mTASK run on Li2SrNb2O7 (I4/mmm), +0.5% biaxial strain in the (001) plane finished: calculated band gap = 2.68 eV
HISS+SOC run on As1 Te1 (Fm-3m, no. 225), uniaxial strain ε = +0.5% along [001] finished: calculated band gap = 0.00 eV
DFT-HSE06 run on Ga6 In1 N7 (R3m, no. 160) finished: calculated band gap = 1.87 eV
HSEsol+SOC run on P1 Pb1 Pt5 (P4/mmm, no. 123) finished: calculated band gap = 0.00 eV
DFT-HSE06 run on Ga1 Hf4 O8 (F-43m, no. 216), (001) in-plane biaxial strain of -1% finished: calculated band gap = 0.00 eV
DFT-r2SCAN run on Cd1 Rh1 Si2 (P4/nmm, no. 129) finished: calculated band gap = 0.00 eV
r2SCANh run on Al4 As4 In1 P1 (Imm2, no. 44) finished: calculated band gap = 2.14 eV
OFR2 run on Pd3 Ru1 (Pm-3m, no. 221) finished: calculated band gap = 0.00 eV
r2SCANh run on Pb4CdS2Se3 (R3m) finished: calculated band gap = 1.06 eV
DFT-HSE06 run on Nb4 Ti1 (I4/m, no. 87), with the lattice vectors of TiMo4 finished: calculated band gap = 0.00 eV
DFT-HSE06 run on Cu3 Ni2 (Immm, no. 71), +2% (100) biaxial strain, out-of-plane dimension fixed finished: calculated band gap = 0.00 eV
evGW0@r2SCAN run on Al1 As1 Ga1 P1 (Pmm2, no. 25), pressure: 3 GPa finished: calculated band gap = 1.88 eV
rSCAN run on Mo1 N12 W1 Zr6 (Cm, no. 8) finished: calculated band gap = 1.88 eV
HISS run on Cr7 Ge1 (Pm-3, no. 200) finished: calculated band gap = 0.00 eV
DFT-r2SCAN run on Ru2CuAl6 (C2/m), at 10 GPa finished: calculated band gap = 0.00 eV
DFT-PBEsol run on Mg6 Pt5 Rh1 (Cmmm, no. 65), uniaxially strained by -4.5% along [010], zero transverse strain finished: calculated band gap = 0.00 eV
revPBE0 run on Zn3Hg5S8 (Pm) finished: calculated band gap = 1.93 eV
GLLB-SC run on Al3AuO6 (P-1), at 2 GPa finished: calculated band gap = 3.02 eV
r2SCAN-L run on Al1 O4 W1 (Cmmm, no. 65), (001) in-plane biaxial strain of -0.75% finished: calculated band gap = 0.00 eV
MS0 run on Ga2 In2 S3 Se1 (R3m, no. 160) finished: calculated band gap = 1.30 eV
M06-HF run on Al2 P1 Sb1 (Ama2, no. 40) finished: calculated band gap = 5.30 eV
MGGAC run on Cl6 K1 La1 Li2 (R3, no. 146) finished: calculated band gap = 5.40 eV
B1WC run on Hg1 Mg2 S1 Te4 Zn2 (P1, no. 1) finished: calculated band gap = 1.88 eV
DFT-HSE06 run on C3 S2 Ti6 (C2/m, no. 12), (100) in-plane biaxial strain of +1% finished: calculated band gap = 0.00 eV